Relaxed structures from a DFT study of interstitial F at the coincidence interface of C54 TiSi2(001) with N-terminated TiN(111)

They can include metastable forms and reference structures, such as a clean host or a free molecule. Learned potentials proposed many of the starting structures, and made any amorphous part.

A periodic cell (FN76Si80Ti97), relaxed in r2SCAN with the first 59 atoms held:
254
Lattice="11.873 4.1324 0 2.3153 12.3972 0 0.3063 0.0938 21.0042" pbc="T T T"
Ti 1.578 0.713 17.341
Ti 7.681 5.336 17.333
Ti 9.275 7.725 17.336
Ti 6.421 7.929 17.324
Ti 3.5 8.15 17.324
Ti 5.175 10.5 17.3
Ti 6.746 12.921 17.267
Ti 6.043 2.951 17.36
Ti 3.167 3.127 17.389
Ti 10.599 5.1 17.385
Ti 4.798 5.538 17.368
Ti 1.856 5.755 17.435
Ti 12.162 7.48 17.368
Ti 10.864 10.109 17.398
Ti 7.993 10.312 17.367
Ti 2.295 10.737 17.427
Ti 12.488 12.507 17.434
Ti 9.603 12.75 17.401
Ti 11.27 15.127 17.386
N 4.554 2.164 18.408
N 10.671 6.753 18.432
N 7.794 7.007 18.414
N 2.052 7.411 18.446
N 1.678 2.338 18.463
N 6.182 4.607 18.523
N 6.521 9.55 18.486
N 5.36 12.186 18.52
N 9.073 4.479 18.644
N 9.327 9.389 18.632
N 3.772 9.729 18.599
N 10.901 11.841 18.568
N 8.017 12.063 18.587
N 9.78 14.42 18.577
N 14.333 16.489 18.624
N 12.162 9.112 18.674
N 12.675 14.261 18.685
N 3.288 4.793 19.037
N 4.884 7.175 19.005
Ti 4.228 11.303 19.947
Si 6.691 12.444 19.869
Si 4.202 8.616 19.964
Ti 9.151 11.1 19.983
Si 9.044 5.598 20.117
Ti 6.818 7.095 20.14
Ti 11.35 15.359 20.13
Si 1.913 1.937 20.195
Ti 4.386 2.995 20.168
Si 6.701 4.378 20.225
Si 4.327 5.831 20.167
Ti 11.506 7.205 20.189
Si 9.211 8.439 20.199
Si 6.61 9.917 20.213
Si 9.079 14.273 20.209
Si 11.72 4.642 20.271
Ti 1.909 7.104 20.342
Si 11.635 9.757 20.302
Si 11.436 12.152 20.262
Si 13.279 13.705 20.264
Si 2.072 4.324 20.4
Ti 2.788 9.055 1.195
Ti 7.584 9.062 1.247
Si 7.548 11.821 1.223
Ti 5.234 13.244 1.18
Ti 9.972 4.94 1.281
Ti 5.223 4.985 1.299
Si 5.189 7.704 1.298
Si 9.967 10.441 1.327
Si 5.208 10.572 1.269
Si 2.757 11.77 1.271
Ti 9.934 13.197 1.267
Si 12.338 14.671 1.328
Si 5.27 2.234 1.4
Si 0.548 2.252 1.403
Si 7.544 3.54 1.365
Si 2.886 3.585 1.397
Si 2.923 6.322 1.36
Si 7.674 6.348 1.359
Si 9.939 7.634 1.375
Ti 12.391 9.086 1.447
Si 12.277 11.759 1.495
Ti 0.481 0.792 3.447
Si 2.876 2.196 3.44
Si 2.804 7.69 3.439
Si 7.569 7.666 3.435
Ti 5.207 9.107 3.39
Ti 9.959 9.073 3.446
Si 2.878 10.463 3.403
Si 7.608 10.488 3.365
Si 5.136 11.852 3.376
Si 5.166 3.559 3.485
Si 9.895 3.562 3.468
Ti 7.579 4.946 3.504
Ti 2.829 4.967 3.507
Si 9.999 6.326 3.482
Si 5.246 6.385 3.473
Si 12.289 7.67 3.504
Si 9.944 11.793 3.474
Ti 7.535 13.203 3.485
Ti 12.303 13.245 3.47
Si 9.943 14.614 3.487
Si 12.383 10.502 3.563
Si 6.44 8.411 5.502
Si 11.182 8.541 5.543
Si 1.784 8.571 5.51
Si 4.007 9.776 5.541
Si 8.75 9.794 5.522
Ti 6.417 11.203 5.497
Si 4.028 12.515 5.544
Si 3.97 1.6 5.612
Ti 1.6 2.862 5.583
Si 8.806 4.241 5.626
Si 4.019 4.253 5.641
Si 1.551 5.492 5.643
Si 11.127 5.471 5.584
Si 6.307 5.576 5.629
Ti 8.778 6.992 5.634
Si 8.813 12.543 5.602
Si 11.102 13.865 5.64
Ti 13.494 15.247 5.565
Ti 6.371 2.886 5.703
Ti 3.999 7.041 5.674
Ti 11.171 11.118 5.717
Si 10.936 7.061 7.344
Si 1.792 7.206 7.452
Si 6.324 9.74 7.519
Si 2.566 1.579 7.627
Si 8.444 8.528 7.605
Si 11.17 4.029 7.723
Ti 6.361 7.043 7.704
Ti 8.77 11.051 7.711
Ti 4.001 11.197 7.696
Si 4.72 2.992 7.816
Si 1.74 4.009 7.839
Si 8.807 5.518 7.833
Si 3.75 5.606 7.79
Si 11.055 12.605 7.77
Si 8.834 13.751 7.819
Si 13.437 13.974 7.822
Ti 11.1 15.239 7.821
Si 6.654 4.449 7.899
Si 4.26 8.545 7.85
Si 6.409 12.07 8.002
Si 11.471 10.268 8.325
F 0.468 1.693 9.23
Si 8.107 6.987 9.545
Si 9.655 9.268 9.51
Si 3.192 9.651 9.586
Ti 1.874 5.791 9.839
Si 7.426 10.852 9.846
Ti 10.528 5.112 9.943
Ti 11.987 7.667 9.861
Si 5.781 8.2 9.852
Ti 12.588 12.532 9.89
Ti 6.118 2.903 10.018
Ti 3.197 3.113 9.975
Ti 4.997 5.545 9.99
Si 3.853 12.139 10.004
Ti 9.691 12.621 9.996
Si 11.347 15.14 10.279
N 6.554 9.551 10.781
N 3.352 4.842 11.028
N 4.581 2.215 11.115
N 10.704 6.741 11.134
N 5.011 7.239 11.123
N 2.012 7.412 11.105
N 8.111 11.907 11.111
N 14.325 16.542 11.111
N 1.721 2.503 11.178
N 9.137 4.273 11.212
N 6.232 4.565 11.165
N 7.858 6.968 11.24
N 12.343 9.15 11.158
N 9.402 9.38 11.23
N 11.033 11.815 11.186
N 5.13 12.203 11.204
N 12.551 14.186 11.211
N 9.847 14.377 11.153
N 3.616 9.792 11.277
Ti 3.093 1.479 12.294
Ti 9.257 6.02 12.344
Ti 3.372 6.506 12.269
Ti 10.835 8.415 12.333
Ti 2.102 9.036 12.349
Ti 12.341 10.818 12.312
Ti 6.582 11.299 12.348
Ti 8.207 13.646 12.326
Ti 7.545 3.675 12.411
Ti 4.68 3.911 12.404
Ti 1.88 4.14 12.366
Ti 12.165 5.864 12.354
Ti 6.349 6.212 12.396
Ti 7.935 8.642 12.358
Ti 4.992 8.864 12.402
Ti 9.547 11.023 12.381
Ti 3.73 11.453 12.483
Ti 11.097 13.422 12.478
Ti 12.841 15.799 12.469
N 1.577 0.764 13.644
N 6.061 2.921 13.621
N 3.184 3.152 13.627
N 10.61 5.101 13.618
N 7.717 5.308 13.637
N 4.792 5.552 13.614
N 1.919 5.779 13.62
N 12.204 7.516 13.613
N 9.306 7.705 13.603
N 6.417 7.921 13.597
N 3.517 8.13 13.608
N 10.907 10.092 13.643
N 8.009 10.31 13.583
N 5.147 10.518 13.62
N 9.612 12.705 13.64
N 6.742 12.932 13.601
N 2.259 10.706 13.676
N 12.506 12.476 13.65
N 11.277 15.104 13.677
Ti 4.562 2.221 14.845
Ti 7.777 6.974 14.844
Ti 4.922 7.184 14.843
Ti 8.143 11.963 14.831
Ti 5.247 12.189 14.838
Ti 1.68 2.439 14.878
Ti 11.929 4.154 14.924
Ti 9.079 4.371 14.882
Ti 6.183 4.586 14.915
Ti 3.315 4.829 14.902
Ti 10.674 6.755 14.87
Ti 2.035 7.397 14.918
Ti 12.292 9.162 14.881
Ti 9.402 9.385 14.857
Ti 6.52 9.581 14.853
Ti 3.638 9.816 14.876
Ti 11.022 11.764 14.936
Ti 12.656 14.151 14.922
Ti 9.769 14.383 14.893
N 3.061 1.489 16.079
N 7.576 3.646 16.126
N 4.669 3.877 16.127
N 1.801 4.101 16.136
N 12.07 5.822 16.115
N 9.189 6.044 16.12
N 6.276 6.249 16.113
N 10.788 8.454 16.108
N 7.895 8.648 16.081
N 5.026 8.839 16.078
N 9.5 11.053 16.145
N 6.644 11.247 16.054
N 3.771 11.459 16.131
N 8.259 13.667 16.083
N 3.405 6.468 16.15
N 2.137 9.072 16.157
N 12.398 10.825 16.168
N 11.129 13.445 16.159
N 12.772 15.817 16.159

A periodic cell (FN76Si80Ti97), relaxed in r2SCAN with the first 59 atoms held:
254
Lattice="11.873 4.1324 0 2.3153 12.3972 0 0.3063 0.0938 21.0042" pbc="T T T"
Ti 1.578 0.713 17.341
Ti 7.681 5.336 17.333
Ti 9.275 7.725 17.336
Ti 6.421 7.929 17.324
Ti 3.5 8.15 17.324
Ti 5.175 10.5 17.3
Ti 6.746 12.921 17.267
Ti 6.043 2.951 17.36
Ti 3.167 3.127 17.389
Ti 10.599 5.1 17.385
Ti 4.798 5.538 17.368
Ti 1.856 5.755 17.435
Ti 12.162 7.48 17.368
Ti 10.864 10.109 17.398
Ti 7.993 10.312 17.367
Ti 2.295 10.737 17.427
Ti 12.488 12.507 17.434
Ti 9.603 12.75 17.401
Ti 11.27 15.127 17.386
N 4.554 2.164 18.408
N 10.671 6.753 18.432
N 7.794 7.007 18.414
N 2.052 7.411 18.446
N 1.678 2.338 18.463
N 6.182 4.607 18.523
N 6.521 9.55 18.486
N 5.36 12.186 18.52
N 9.073 4.479 18.644
N 9.327 9.389 18.632
N 3.772 9.729 18.599
N 10.901 11.841 18.568
N 8.017 12.063 18.587
N 9.78 14.42 18.577
N 14.333 16.489 18.624
N 12.162 9.112 18.674
N 12.675 14.261 18.685
N 3.288 4.793 19.037
N 4.884 7.175 19.005
Ti 4.228 11.303 19.947
Si 6.691 12.444 19.869
Si 4.202 8.616 19.964
Ti 9.151 11.1 19.983
Si 9.044 5.598 20.117
Ti 6.818 7.095 20.14
Ti 11.35 15.359 20.13
Si 1.913 1.937 20.195
Ti 4.386 2.995 20.168
Si 6.701 4.378 20.225
Si 4.327 5.831 20.167
Ti 11.506 7.205 20.189
Si 9.211 8.439 20.199
Si 6.61 9.917 20.213
Si 9.079 14.273 20.209
Si 11.72 4.642 20.271
Ti 1.909 7.104 20.342
Si 11.635 9.757 20.302
Si 11.436 12.152 20.262
Si 13.279 13.705 20.264
Si 2.072 4.324 20.4
Ti 2.788 9.05 1.193
Ti 7.584 9.057 1.248
Si 7.553 11.81 1.224
Ti 5.238 13.243 1.171
Ti 9.973 4.94 1.279
Ti 5.225 4.982 1.301
Si 5.191 7.7 1.295
Si 9.972 10.425 1.345
Si 5.206 10.566 1.261
Si 2.758 11.766 1.262
Ti 9.935 13.191 1.268
Si 12.339 14.672 1.326
Si 5.272 2.236 1.397
Si 0.553 2.267 1.409
Si 7.546 3.541 1.36
Si 2.884 3.582 1.401
Si 2.922 6.315 1.36
Si 7.678 6.349 1.36
Si 9.939 7.646 1.381
Ti 12.392 9.079 1.459
Si 12.276 11.748 1.498
Ti 0.503 0.785 3.421
Si 2.897 2.192 3.445
Si 2.807 7.689 3.438
Si 7.589 7.663 3.449
Ti 5.219 9.106 3.381
Si 2.882 10.465 3.395
Si 7.637 10.479 3.361
Si 5.155 11.85 3.357
Si 5.171 3.553 3.49
Si 9.901 3.558 3.467
Ti 7.586 4.946 3.503
Ti 2.836 4.965 3.513
Si 10.003 6.339 3.469
Si 5.254 6.385 3.466
Ti 9.986 9.057 3.495
Si 9.957 11.79 3.483
Ti 7.551 13.201 3.471
Ti 12.305 13.248 3.464
Si 9.938 14.616 3.472
Si 12.293 7.668 3.552
Si 12.384 10.494 3.572
Si 11.123 5.439 5.495
Si 6.448 8.418 5.499
Si 1.783 8.591 5.504
Si 4.012 9.793 5.513
Ti 6.426 11.21 5.472
Si 4.078 12.525 5.521
Si 3.946 1.52 5.635
Ti 1.634 2.819 5.619
Si 4.022 4.25 5.648
Si 8.808 4.27 5.631
Si 1.535 5.466 5.641
Si 6.316 5.58 5.621
Si 8.771 9.787 5.564
Si 8.825 12.563 5.599
Si 11.11 13.918 5.612
Ti 13.516 15.264 5.571
Ti 6.371 2.889 5.697
Ti 8.817 7.008 5.669
Ti 4.011 7.053 5.665
Si 11.167 8.499 5.694
Ti 11.178 11.141 5.719
Si 11.275 6.738 7.401
Si 1.872 7.213 7.419
Si 6.278 9.789 7.5
Si 11.229 4.133 7.712
Ti 6.26 7.043 7.689
Si 8.329 8.547 7.677
Ti 8.746 11.1 7.714
Ti 3.994 11.214 7.67
Si 11.028 12.762 7.73
Si 4.671 3.022 7.806
Si 3.78 5.62 7.779
Si 8.803 5.59 7.84
Si 4.222 8.595 7.843
Si 8.8 13.796 7.827
Si 13.454 14.013 7.823
Ti 11.126 15.306 7.817
Si 2.384 1.581 7.854
Si 1.666 3.991 7.88
Si 6.652 4.45 7.885
Si 6.397 12.188 7.886
Si 11.48 10.594 8.299
F 10.614 8.378 9.215
Si 7.948 6.984 9.535
Si 9.456 9.573 9.526
Si 3.205 9.747 9.593
Ti 1.859 5.782 9.821
Si 5.677 8.247 9.838
Si 7.294 10.946 9.827
Si 3.889 12.263 9.946
Ti 12.594 12.569 9.895
Ti 6.12 2.92 10.014
Ti 3.22 3.086 9.96
Ti 10.505 5.08 9.952
Ti 4.992 5.546 9.99
Ti 12.21 7.449 10.04
Ti 9.68 12.638 9.993
Si 11.328 15.144 10.277
N 6.507 9.576 10.765
N 12.022 4.18 11.046
N 3.346 4.84 11.02
N 4.59 2.22 11.125
N 10.733 6.693 11.149
N 4.987 7.245 11.124
N 1.994 7.417 11.092
N 12.339 9.108 11.123
N 8.088 11.935 11.102
N 1.719 2.448 11.171
N 9.123 4.287 11.208
N 6.229 4.576 11.168
N 7.85 6.975 11.241
N 9.409 9.388 11.226
N 11.028 11.826 11.182
N 5.145 12.21 11.18
N 12.545 14.198 11.205
N 9.843 14.388 11.154
N 3.601 9.798 11.286
Ti 3.087 1.496 12.308
Ti 9.255 6.025 12.338
Ti 3.355 6.515 12.255
Ti 10.833 8.4 12.332
Ti 12.333 10.802 12.3
Ti 8.207 13.655 12.33
Ti 7.535 3.683 12.415
Ti 4.673 3.918 12.4
Ti 1.885 4.137 12.375
Ti 12.138 5.83 12.398
Ti 6.334 6.22 12.395
Ti 7.921 8.647 12.351
Ti 4.983 8.868 12.406
Ti 2.096 9.04 12.358
Ti 9.538 11.04 12.378
Ti 6.574 11.312 12.355
Ti 3.723 11.467 12.441
Ti 11.096 13.421 12.481
Ti 12.832 15.796 12.463
N 1.583 0.756 13.649
N 6.059 2.929 13.621
N 3.183 3.15 13.633
N 10.602 5.098 13.625
N 7.71 5.314 13.637
N 4.785 5.556 13.613
N 1.911 5.777 13.612
N 12.202 7.512 13.616
N 9.298 7.708 13.597
N 6.41 7.929 13.595
N 3.509 8.13 13.606
N 10.901 10.089 13.63
N 8.002 10.316 13.577
N 5.135 10.526 13.614
N 12.501 12.472 13.644
N 9.609 12.709 13.64
N 6.745 12.932 13.607
N 2.26 10.712 13.672
N 11.277 15.107 13.676
Ti 4.563 2.223 14.844
Ti 7.772 6.98 14.84
Ti 4.918 7.189 14.84
Ti 9.398 9.388 14.848
Ti 8.146 11.96 14.836
Ti 5.243 12.188 14.839
Ti 1.679 2.438 14.883
Ti 11.93 4.15 14.923
Ti 9.082 4.375 14.882
Ti 6.18 4.588 14.92
Ti 3.309 4.827 14.895
Ti 10.671 6.761 14.872
Ti 2.029 7.396 14.911
Ti 12.286 9.16 14.884
Ti 6.52 9.585 14.854
Ti 3.635 9.818 14.87
Ti 11.019 11.766 14.93
Ti 12.654 14.155 14.922
Ti 9.768 14.383 14.89
N 3.061 1.489 16.081
N 7.576 3.648 16.125
N 4.666 3.878 16.127
N 1.799 4.102 16.135
N 12.068 5.821 16.115
N 9.185 6.046 16.119
N 6.273 6.251 16.113
N 3.402 6.468 16.148
N 10.785 8.455 16.108
N 7.894 8.65 16.08
N 5.023 8.842 16.076
N 9.5 11.053 16.147
N 6.643 11.249 16.054
N 3.77 11.459 16.13
N 8.259 13.668 16.083
N 2.135 9.07 16.154
N 12.396 10.825 16.166
N 11.129 13.445 16.159
N 12.771 15.817 16.158

A periodic cell (FN76Si80Ti97), relaxed in r2SCAN with the first 59 atoms held:
254
Lattice="11.873 4.1324 0 2.3153 12.3972 0 0.3063 0.0938 21.0042" pbc="T T T"
Ti 1.578 0.713 17.341
Ti 7.681 5.336 17.333
Ti 9.275 7.725 17.336
Ti 6.421 7.929 17.324
Ti 3.5 8.15 17.324
Ti 5.175 10.5 17.3
Ti 6.746 12.921 17.267
Ti 6.043 2.951 17.36
Ti 3.167 3.127 17.389
Ti 10.599 5.1 17.385
Ti 4.798 5.538 17.368
Ti 1.856 5.755 17.435
Ti 12.162 7.48 17.368
Ti 10.864 10.109 17.398
Ti 7.993 10.312 17.367
Ti 2.295 10.737 17.427
Ti 12.488 12.507 17.434
Ti 9.603 12.75 17.401
Ti 11.27 15.127 17.386
N 4.554 2.164 18.408
N 10.671 6.753 18.432
N 7.794 7.007 18.414
N 2.052 7.411 18.446
N 1.678 2.338 18.463
N 6.182 4.607 18.523
N 6.521 9.55 18.486
N 5.36 12.186 18.52
N 9.073 4.479 18.644
N 9.327 9.389 18.632
N 3.772 9.729 18.599
N 10.901 11.841 18.568
N 8.017 12.063 18.587
N 9.78 14.42 18.577
N 14.333 16.489 18.624
N 12.162 9.112 18.674
N 12.675 14.261 18.685
N 3.288 4.793 19.037
N 4.884 7.175 19.005
Ti 4.228 11.303 19.947
Si 6.691 12.444 19.869
Si 4.202 8.616 19.964
Ti 9.151 11.1 19.983
Si 9.044 5.598 20.117
Ti 6.818 7.095 20.14
Ti 11.35 15.359 20.13
Si 1.913 1.937 20.195
Ti 4.386 2.995 20.168
Si 6.701 4.378 20.225
Si 4.327 5.831 20.167
Ti 11.506 7.205 20.189
Si 9.211 8.439 20.199
Si 6.61 9.917 20.213
Si 9.079 14.273 20.209
Si 11.72 4.642 20.271
Ti 1.909 7.104 20.342
Si 11.635 9.757 20.302
Si 11.436 12.152 20.262
Si 13.279 13.705 20.264
Si 2.072 4.324 20.4
Ti 2.782 9.03 1.19
Ti 7.578 9.034 1.237
Si 5.187 10.546 1.242
Si 2.754 11.753 1.249
Si 7.554 11.798 1.204
Ti 5.233 13.233 1.16
Ti 9.969 4.922 1.278
Ti 5.22 4.96 1.301
Si 5.183 7.672 1.28
Si 9.967 10.41 1.335
Ti 9.932 13.175 1.268
Si 12.329 14.655 1.329
Si 5.266 2.228 1.398
Si 0.548 2.257 1.4
Si 7.54 3.521 1.364
Si 2.877 3.566 1.401
Si 2.913 6.285 1.361
Si 7.676 6.327 1.36
Si 9.934 7.626 1.378
Ti 12.385 9.063 1.46
Si 12.273 11.731 1.499
Ti 5.235 9.075 3.344
Si 7.655 10.458 3.33
Si 5.16 11.838 3.316
Ti 0.478 0.779 3.399
Si 2.889 2.169 3.439
Si 7.594 7.643 3.445
Si 2.814 7.659 3.421
Si 2.866 10.445 3.367
Si 5.17 3.529 3.506
Si 9.904 3.539 3.473
Ti 2.844 4.933 3.528
Ti 7.592 4.919 3.506
Si 10.001 6.318 3.47
Si 5.267 6.355 3.463
Si 12.303 7.637 3.547
Ti 9.997 9.04 3.482
Si 9.964 11.764 3.479
Ti 7.558 13.177 3.454
Ti 12.311 13.224 3.47
Si 9.955 14.589 3.484
Si 12.393 10.47 3.576
Si 4.034 9.72 5.426
Ti 6.421 11.152 5.409
Si 4.064 12.514 5.416
Si 11.123 5.448 5.531
Si 6.442 8.385 5.499
Si 1.791 8.537 5.5
Si 8.759 9.776 5.529
Si 3.974 1.459 5.615
Si 8.812 4.232 5.638
Si 1.543 5.417 5.644
Si 6.322 5.551 5.623
Ti 4.013 7.013 5.642
Si 11.175 8.459 5.649
Si 8.822 12.522 5.588
Si 11.112 13.845 5.646
Ti 13.53 15.235 5.577
Ti 1.624 2.78 5.651
Ti 6.384 2.853 5.697
Si 4.022 4.234 5.695
Ti 8.808 6.968 5.663
Ti 11.183 11.073 5.735
Si 1.716 7.169 7.434
Ti 4.066 11.149 7.429
Si 11.081 6.829 7.483
Si 6.34 9.803 7.512
Si 8.403 8.538 7.616
Si 11.248 4.163 7.69
Ti 6.355 7.016 7.696
Ti 8.737 11.058 7.722
Si 6.45 12.258 7.693
Si 4.641 2.904 7.781
Si 8.749 5.512 7.84
Si 3.774 5.728 7.81
Si 4.303 8.582 7.764
Si 11.048 12.585 7.775
Si 8.833 13.749 7.82
Si 13.452 13.916 7.774
Ti 11.14 15.241 7.82
Si 1.712 3.974 7.886
Si 6.618 4.404 7.885
Si 2.295 1.417 7.96
Si 11.451 10.221 8.299
F 3.795 11.053 9.383
Si 8.077 7.002 9.547
Si 9.651 9.251 9.508
Si 3.195 9.452 9.702
Ti 1.886 5.807 9.833
Si 5.713 8.231 9.831
Si 7.45 10.837 9.843
Ti 3.22 3.139 9.935
Ti 10.507 5.133 9.933
Ti 12.002 7.675 9.908
Ti 12.588 12.581 9.889
Ti 6.108 2.916 10.012
Ti 4.992 5.555 10.001
Ti 9.688 12.639 9.996
Si 1.624 0.761 10.257
Si 11.341 15.151 10.28
N 6.526 9.575 10.763
N 3.342 4.854 11.032
N 4.59 2.238 11.124
N 1.652 2.397 11.072
N 12.018 4.266 11.077
N 10.684 6.755 11.129
N 5 7.247 11.13
N 2.009 7.424 11.11
N 12.324 9.165 11.145
N 8.097 11.923 11.102
N 9.846 14.396 11.148
N 9.128 4.295 11.203
N 6.232 4.579 11.17
N 7.843 6.988 11.242
N 9.387 9.393 11.223
N 11.028 11.83 11.184
N 5.143 12.31 11.205
N 12.552 14.207 11.219
N 3.599 9.759 11.357
Ti 1.861 4.117 12.342
Ti 9.238 6.035 12.337
Ti 3.359 6.504 12.275
Ti 10.814 8.423 12.338
Ti 12.34 10.813 12.304
Ti 6.552 11.345 12.329
Ti 8.216 13.664 12.323
Ti 3.135 1.535 12.374
Ti 7.537 3.686 12.412
Ti 4.668 3.925 12.396
Ti 12.074 5.873 12.448
Ti 6.34 6.224 12.397
Ti 7.926 8.657 12.363
Ti 4.994 8.856 12.435
Ti 2.08 9.039 12.391
Ti 9.537 11.033 12.38
Ti 3.715 11.472 12.39
Ti 12.85 15.825 12.45
Ti 11.089 13.431 12.482
N 1.568 0.771 13.646
N 6.061 2.935 13.622
N 3.176 3.174 13.642
N 10.587 5.11 13.632
N 7.71 5.317 13.639
N 4.787 5.56 13.621
N 1.91 5.769 13.608
N 12.198 7.533 13.62
N 9.294 7.718 13.606
N 6.412 7.926 13.607
N 3.511 8.128 13.622
N 10.899 10.102 13.64
N 7.997 10.327 13.576
N 5.132 10.543 13.601
N 9.61 12.714 13.64
N 6.748 12.944 13.612
N 2.262 10.725 13.669
N 12.496 12.478 13.658
N 11.28 15.115 13.676
Ti 4.563 2.233 14.849
Ti 7.768 6.986 14.845
Ti 8.137 11.972 14.827
Ti 5.233 12.194 14.838
Ti 1.675 2.449 14.893
Ti 11.932 4.157 14.924
Ti 9.085 4.383 14.877
Ti 6.183 4.592 14.919
Ti 3.304 4.827 14.89
Ti 10.671 6.772 14.874
Ti 4.917 7.189 14.856
Ti 2.029 7.401 14.926
Ti 12.283 9.162 14.878
Ti 9.397 9.395 14.863
Ti 6.521 9.594 14.851
Ti 3.637 9.828 14.867
Ti 11.019 11.774 14.934
Ti 12.65 14.16 14.922
Ti 9.765 14.387 14.898
N 3.06 1.493 16.081
N 7.578 3.651 16.125
N 4.667 3.882 16.129
N 1.797 4.107 16.14
N 12.066 5.825 16.117
N 9.185 6.047 16.123
N 6.275 6.251 16.117
N 10.783 8.461 16.114
N 7.892 8.655 16.082
N 5.024 8.847 16.077
N 9.495 11.059 16.146
N 6.64 11.252 16.052
N 3.769 11.462 16.131
N 8.258 13.672 16.085
N 3.401 6.467 16.151
N 2.135 9.074 16.153
N 12.394 10.826 16.169
N 11.129 13.449 16.16
N 12.772 15.821 16.159
